tetragonal Nb₂VMn₃ in P4/mmm, +1% biaxial strain in the (110) plane by MACE-MPA-0 (machine-learned potential) => E_strain 2.409 meV per atom, average in-plane stress (tensile positive) 2.755 GPa